DFT results

compound  symmetry  system  functional  remark  result
an isolated pair of neutral Mg and Ca atoms  -  lowest electronic state found, relative to the separate atoms  scalar-relativistic CCSD(T)  not checked against measurements  energy relative to the separated atoms at R = 0.9 Å 104.8 eV; energy relative to the separated atoms at R = 1 Å 75.06 eV; energy relative to the separated atoms at R = 1.1 Å 53.08 eV; energy relative to the separated atoms at R = 1.2 Å 37.17 eV; energy relative to the separated atoms at R = 1.3 Å 26.20 eV; energy relative to the separated atoms at R = 2 Å 4.934 eV
AlN in the amorphous state  -  one Ne atom, at one cell's bottleneck, in a ring of 4 Al and 4 N atoms, centred 1.85 Å from the nearest atom of the undisturbed glass, closest contact Ne to Al 1.99 Å, at the transition state  r2SCAN+rVV10  a learned potential made the glass; bonds of the glass change  net atomic charge on Ne (Bader) -0.13 e; maximum displacement d_max of any glass atom 0.88 Å; glass strain energy 0.84 eV; host distortion energy retained after the gas is removed 0.05 eV
Ru  P6_3/mmc  in compression along [10-10], other stresses relaxed  DFT (r2SCAN)  -  ρv² of the softest acoustic phonon as q → 0 (compressive strain ε = 8%) 146.7 GPa; ρv² of the softest acoustic phonon as q → 0 (compressive strain ε = 10%) 97.2 GPa
amorphous Ga-Zn oxide (Ga:Zn = 2:1)  -  Ga atom (neighbours O at 1.87, 1.90, 1.94 and 2.08 Å; H at 1.69 Å; nearest metal Ga at 2.85 Å; 1.69 Å from the defect) at interstitial H (charge -1; as H on metal; nearest metals Ga at 1.7 Å, Ga at 1.8 Å, Ga at 3.2 Å, Ga at 3.3 Å and Ga at 3.6 Å)  LAK on r2SCAN geometries  such values missed their lab check; a learned potential made the glass; usually not the lowest form at this charge; includes a lasting rearrangement of the glass  ⁷¹Ga C_Q -11.8 MHz; electric field gradient asymmetry parameter 0.66
aqueous-phase silicon–nitrogen bond hydrolysis assisted by H3PO4 in silicon nitride modeled as the Si(NHSiH3)2(OH)-NHSiH3 cluster  -  3 further explicit waters, etchant at 1 mol/L, associative path  PBE0-D3(BJ)/SMD//B3LYP-D4  this method missed its lab check; the change with temperature is unreliable; ωB97M-V's Si-N barriers are far below those from measured etch rates  log₁₀(k_TST/s⁻¹) per bond (80 °C, [etchant] = 1 M) 2.6; log₁₀(k_TST/s⁻¹) per bond (160 °C, [etchant] = 1 M) 2.3
ZnO (P63mc) with La on 6.25% of the Zn sites (2.6×10²¹ cm⁻³)  -  periodic array of neutral dopants, at the undoped r2SCAN lattice, no spin-orbit coupling  DFT (r2SCAN)  the same calculation in HSE06 missed its lab check  theoretical band gap change of the undoped host at the same electron concentration in a jellium background -0.057 eV; absorption-edge blueshift for the pristine host with as many added electrons and a uniform compensating background 1.958 eV; Drude effective mass of the pure host with as many conduction electrons on a homogeneous positive background 0.583 m_0; unscreened ħω_p (undoped host, same electron count, jellium background) 2.50 eV
wurtzite AlN with Mg on 8.33% of the cation sites and Zr on 8.33% of the cation sites  -  (0001) film at +3% biaxial strain, one quasi-random Al40Mg4Zr4N48 cell, single domain  r2SCAN+rVV10  not checked against measurements  33 component of the piezoelectric stress tensor e 2.78 C/m2; 31 component of the piezoelectric stress tensor e -0.52 C/m2; 15 component of the piezoelectric stress tensor e -0.12 C/m2; effective piezoelectric stress coefficient e31,f of a clamped film -1.99 C/m2
gaseous disilazane  -  -  CCSD(T)//ωB97X-D3(BJ)  -  vertical IP 9.88 eV; IP_ad 9.33 eV
(010) 180° DW in polar Pca21-phase ZrO2  -  with the tetragonal pattern reversed and the polar layers shifted by half a cell, strained across the polar axis by 0% along a and -1.5% along b  DFT (r2SCAN)  not checked against measurements  domain wall formation energy (DWE) 257.6 mJ/m²; barrier for rigid one-step wall motion, O staying in its cation tetrahedron 426.9 mJ/m²; difference in polarization between the two sides of the wall, O staying in its cation tetrahedron 109.1 μC cm⁻²
β-Si3N4(0001) surface terminated with 6.0 NH2 and 6.0 NH per nm²  -  band of the symmetric N-H stretch of hydrogen-bonded NH2 bonded to Si (the higher in wavenumber of 2 such; 2 modes per cell) at the reacting site after the step N-MoF5* + N2H4 → N-MoF4(NHNH2)* + HF (earlier: MoF6 binds at N-H and loses F as HF; one surface proton had also moved), 1.5 nm² cell  DFT-PBEsol  such values missed their lab check in r2SCAN+rVV10; the product may have lower forms  intensity-weighted harmonic frequency ΣI_iω_i/ΣI_i 3405 cm⁻¹
bare (001) surface of C54-TiSi2  -  Si atom (bonded to 3 Cl and Si, and to Si of the surface) of intact adsorbed Si2Cl6, coverage 0.64 per nm²  r2SCAN ΔSCF on r2SCAN+rVV10 geometries  not checked against measurements; the thin slab distorts; the surface is metastable, as it has a lower form; partly dissociated, with a bond stretched by over 18%; at best metastable, as a reacted form is lower; a bond of the surface opens  Si 2p3/2 XPS chemical shift vs. Si bonded to 3 Cl and Si in Si2Cl6 vapor with the adsorbate-free substrate's work function added -4.11 eV; ΔBE_initial(Si 2p3/2) vs Si bonded to 3 Cl and Si in gas-phase Si2Cl6 (adsorbate-free surface WF added) -1.33 eV; Si 2p3/2 binding-energy shift due to final-state screening (relative to Si with bonds to 3 Cl and Si in Si2Cl6 vapour, after adding the adsorbate-free surface's work function) -2.78 eV
low-density a-InGaZnO4 (ρ = 4.75 g/cm³)  -  In atom (neighbours O at 2.08, 2.10, 2.11 and 2.38 Å; nearest metal Ga at 3.04 Å; 1.92 Å from the defect) at an O vacancy (charge +1; the missing O was bonded to 1 In and 1 Ga; nearest metals Ga at 1.9 Å, In at 1.9 Å, In at 3.2 Å, Zn at 3.5 Å and Zn at 3.9 Å)  HSE06 on r2SCAN geometries  a learned potential made the glass; this form is never the stable one in HSE06  integrated s spin density within the atom's PAW sphere 0.060 electrons; p-orbital spin population in the atom's PAW sphere 0.068 electrons; local d spin magnetization in the PAW sphere 0.008 electrons
initially bare Cu(110), after adsorbing 16.7 Cl per nm²  -  removal of one surface atom as Cu(g), 0.72 nm² cell  RPBE//r2SCAN+rVV10  not checked against measurements; a rebuilt layer, which a real surface needn't reach; an upper bound  ΔE_rem (minimum over sites found, any ligands supplied by the surface) 3.01 eV
SiO2 in the amorphous state  -  reaction Si-O + HBr → Si-Br + H-O of one molecule with one Si-O bond, at one 1.62 Å bond picked for a low product, with the attacked Si bonded to 4 O, and the leaving O to 2 Si at an angle of 143° to the bond  r2SCAN+rVV10  barely checked against measurements; a learned potential made the glass; probably about 0.2 eV too low, to judge by coupled cluster on molecules  TS energy (relative to the isolated molecule and bare glass) 1.10 eV; energy barrier relative to the most stable pre-reaction complex at the bond 1.44 eV
gas-phase dissociative electron attachment e⁻ + EtC≡CEt → CH3CH2CCCH2CH2 + H⁻  -  parent molecule: 3-hexyne  CCSD(T)//ωB97X-D3(BJ)  not checked against measurements  Eth (thermochemical, 0 K) 3.60 eV
amorphous Ga-Zn oxide (Ga:Zn = 1:5)  -  O atom (bonded to 1 Ga and 2 Zn; to 1 Ga and 3 Zn without the defect; 3.70 Å from the defect) at an O vacancy (charge +2; the missing O was bonded to 1 Ga and 2 Zn; nearest metals Zn at 2.0 Å, Ga at 2.0 Å, Zn at 2.5 Å, Zn at 3.2 Å and Ga at 3.2 Å)  DFT (r2SCAN)  such values missed their lab check; a learned potential made the glass  electric quadrupole coupling constant C_Q of the O-17 nucleus 4.33 MHz; electric field gradient asymmetry parameter 0.80